Calculated properties

Q: What does DFT (r2SCAN) give for monoclinic (P21/c) HfO2 with Si on 6.25% of the cation sites (clamped to the polar phase's (001) plane at +1% biaxial strain, in its own lowest orientation, one quasi-random Hf30Si2O64 cell) (remark: not checked against measurements)?
A: The mean static dielectric constant at fixed strain is 17.4, the clamped out-of-plane static permittivity, with the long and twofold axes both in the film plane is 19.9, the tr(ε_∞)/3 is 4.46, the minimum principal static dielectric constant (clamped, constant strain) is 14.8, the intermediate principal value of the clamped static dielectric tensor is 17.3 and the maximum principal value of the clamped static dielectric tensor (constant strain) is 20.1.

Q: What does a collision-limit estimate on PBE0-D3(BJ) give for the gas-phase reaction CuCl(SMe2) → CuCl + Me2S (remark: not checked against measurements)?
A: The upper bound on log10(k∞/s⁻¹) at 200 °C is -1.8, the upper bound on log10(k∞/s⁻¹) at 300 °C is 1.5 and the upper bound on log10(k∞/s⁻¹) at 400 °C is 3.8.

Q: What does RPBE//r²SCAN+rVV10 give for the reaction 1/2 I2(g) → I(surface) on initially bare Ag(111), after adsorbing 1.2 I per nm² (0.86 nm² cell) (remark: r2SCAN+rVV10 missed its lab check)?
A: The mean reaction energy between zero coverage and this coverage is -0.92 eV.

Q: What does LAK on r²SCAN geometries give for an O atom (bonded to 1 Ga and 3 Zn at 1.92 to 2.04 Å) in amorphous 1:1:4 indium-gallium-zinc oxide (defect-free, quenched sample 3) (remark: such values missed their lab check; a learned potential made the glass)?
A: The ¹⁷O quadrupole coupling constant (C_Q) is -2.63 MHz.

Q: What does harmonic transition-state theory on RPBE//rev-vdW-DF2 give for the reaction SiHBr2* → SiBr2* + H* on Si-terminated C54-TiSi2(111)?
A: The 200 °C forward rate constant, log10(k/s⁻¹) is 11.3, the 300 °C forward rate constant, log10(k/s⁻¹) is 11.5, the 400 °C forward rate constant, log10(k/s⁻¹) is 11.7 and the log10 of the site-normalized backward rate constant in s⁻¹ at unit coverages, 300 °C is 10.9.

Task: estimate the r²SCAN+rVV10 result for a 6-layer stack of H-MoTe2 in AbA BcB AbA BcB AbA BcB stacking (sites lettered from the bottom, anions in capitals).
Answer: lattice constant (fixed at the monolayer value) 3.536 Å

Q: What does DFT-PBEsol give for a Mg interstitial in hexagonal GaN (in the lowest form on its migration path) (remark: a rival form or path lies close; not checked against measurements)?
A: The relaxation volume for q = +2, E_F at the VBM is 11.8 Å3 and the charge-state +2 relaxation volume, Fermi level pinned to the conduction band edge is 23.0 Å3.

Q: What does DFT (r2SCAN) give for an O atom (bonded to 3 In; 3.24 Å from the defect) at interstitial H (charge +1; as a hydroxyl; nearest metals In at 2.4 Å, In at 2.6 Å, In at 2.8 Å, In at 2.9 Å and In at 3.4 Å) in amorphous 3:1:2 indium-gallium-zinc oxide (remark: not checked against measurements; a learned potential made the glass; without the cell's charged background, about 0.2 eV higher per unit of positive charge; with the core hole its sign may differ)?
A: The initial-state O 1s core-level binding energy shift relative to the O average in the defect-free film is -0.22 eV and the defect-induced initial-state shift in the O 1s binding energy of the same atom is 0.02 eV.

Q: What does r²SCAN+rVV10//PBE0-D3(BJ) give for the gas-phase reaction Ru(cymene)(chd) → Ru(cyclo[C(CH3)CHCHC(CHCH3)CHCH])(chd) + CH3 (chd: 1,3-cyclohexadiene, cymene: p-cymene) (remark: not checked against measurements)?
A: The molar reaction enthalpy at 298 K is 288.0 kJ/mol.

Q: What does r²SCAN-D4//ωB97X-D3(BJ) give for the dissociative attachment process e + WH2F4 → F + WH2F3⁻ in the gas phase (remark: not checked against measurements; a ground state's spin is unsure)?
A: The thermodynamic threshold energy at 0 K is 3.08 eV.

Q: What does scalar-relativistic PBE0 give for an isolated neutral Ar–Xe atom pair (lowest electronic state found, relative to the separate atoms) (remark: the same calculation in r2SCAN missed its lab check on noble gases' repulsion below 80 eV)?
A: The two-body interaction energy at 2 Å separation is 8.743 eV, the two-body interaction energy at 2.2 Å separation is 4.863 eV, the two-body interaction energy at 2.4 Å separation is 2.647 eV, the two-body interaction energy at 2.6 Å separation is 1.409 eV, the two-body interaction energy at 2.8 Å separation is 0.731 eV and the two-body interaction energy at 3 Å separation is 0.369 eV.

Q: What does DFT (r2SCAN) give for rock salt AlN with Mg on 25% of the cation sites and Zr on 25% of the cation sites (stress-free, one quasi-random Al24Mg12Zr12N48 cell) (remark: the same calculation in r2SCAN+rVV10 missed its lab check)?
A: The total energy difference with respect to the wurtzite phase is 91.1 meV per formula unit.

Task: estimate the transition-state theory on PBE0-D3(BJ) result for the gas-phase reaction Ta(NtBu)(NMe2)3 + H2 → Ta(NtBu)H(NMe2)2 + HNMe2 (remark: not checked against measurements).
Answer: log10 of the effective first-order rate constant in s⁻¹ for 100 Pa of coreactant at 200 °C -6.4, log10 of the effective first-order rate constant in s⁻¹ for 100 Pa of coreactant at 300 °C -4.6 and log10 of the effective first-order rate constant in s⁻¹ for 100 Pa of coreactant at 400 °C -3.3

Task: estimate the RPBE//rev-vdW-DF2 result for the reaction CH3CH2CH* → CH3CH2C* + H* on Ru(10-15).
Answer: activation energy (E_a) relative to the adsorbed reactant state 0.16 eV

Task: estimate the r²SCAN+rVV10 result for bis(ethylbenzene)molybdenum adsorbed on a full inhibitor layer of aniline (bound by aniline → C6H6N* + ½ H2; 2.6 per nm²), less one molecule per cell, on bare Mo(110) (1.54 nm² cell) (remark: not checked against measurements; a structure isn't fully relaxed).
Answer: molecular E_ads, negative for exothermic adsorption -1.43 eV

Task: estimate the transition-state theory on HSE06-D3(BJ)//r²SCAN+rVV10 result for the reaction SiH2Cl2(g) → SiH2Cl* + Cl* (dissociative adsorption) at the two atoms of one dimer (bare Ge and bare Ge) on otherwise H-covered Si0.5Ge0.5(001)-2×1, strained to the lattice of Si (−2.0%) (2.36 nm² cell) (remark: r2SCAN+rVV10 missed its lab check on barriers; one random arrangement of the alloy).
Answer: log10 of the rate constant in s⁻¹ from the adsorbed state at 800 °C 9.8 and log10 of the rate constant in s⁻¹ from the adsorbed state at 1000 °C 10.1

Q: What does RPBE give for Nb (Im-3m) (in shear on (001) along [100], other stresses relaxed)?
A: The true shear stress τ at γ = 21% is 8.33 GPa, the true shear stress τ at γ = 24.5% is 10.5 GPa, the true shear stress τ at γ = 28% is 12.2 GPa and the true shear stress τ at γ = 29.8% is 12.7 GPa.

Task: estimate the CCSD(T)//ωB97X-D3(BJ) result for electron-impact ion-pair formation from gas-phase V(O)H giving VH⁺ and O⁻ (remark: not checked against measurements; some of this molecule's thresholds have a large triples correction).
Answer: thermodynamic threshold energy at 0 K 12.22 eV

Q: What does DFT (r2SCAN) give for polar orthorhombic (Pca21) HfO2 with In on 6.25% of the cation sites and Nb on 6.25% of the cation sites (stress-free, one quasi-random Hf28In2Nb2O64 cell) (remark: not checked against measurements)?
A: The computed band gap (counting any defect levels) is 3.55 eV.

Task: estimate the hybrid DFT (HSE06) result for the vacancy in diamond (C) (charge -2, spin 1, about C3v symmetry, nucleus: C with 4 C at 1.54 to 1.55 Å, 2.45 Å from the atom with the most spin, mean of 6 alike).
Answer: smallest-magnitude principal value of the ¹³C hyperfine tensor 13.1 MHz, middle principal component of the carbon-13 HFC tensor (ordered by magnitude) 13.2 MHz, ¹³C hyperfine tensor eigenvalue with the largest absolute value 18.8 MHz and core-polarization contribution to the ¹³C isotropic hyperfine coupling constant -1.66 MHz

Q: What does RPBE//rev-vdW-DF2 give for the reaction AlH(dmap)* → Al(dmap)* + H* on Cu(111) (dmap: 1-dimethylamino-2-propoxide)?
A: The activation energy (E_a) relative to the adsorbed reactant state is 0.08 eV.

Task: estimate the hybrid DFT (HSE06) result for a substitutional Li impurity at the In site in bixbyite In2O3 (Ia-3) (charge -1, spin 1/2, on the In site with 6 O at a mean 2.19 Å, about C1 symmetry, nucleus: Li with 3 O at 1.92 to 2.33 Å, part of the defect, 2.78 Å from the atom with the most spin) (remark: this charge is never the stable one).
Answer: isotropic HFCC of ⁷Li -1.76 MHz, dipolar HFCC A_dip of ⁷Li (A∥ = A_iso + 2A_dip) 1.37 MHz, e²qQ/h for ⁷Li -0.14 MHz and ∫(ρ↑ − ρ↓) dV over the atom's Voronoi cell -0.001 electrons

Q: What does DD-RSH-CAM give for a substitutional N impurity at the O site in alpha-Ga2O3 (remark: this method missed its lab check on levels)?
A: The full width at half maximum of the emission band at room temperature for hole capture at charge -1 is 0.71 eV.

Q: What does rev-vdW-DF2 give for EtOH adsorbed on Ir(111), with a quarter layer of O in fcc hollows (2×2) (coverage 0.98 per nm², intact)?
A: The d_min(O_ads-Ir_surf) is 2.24 Å.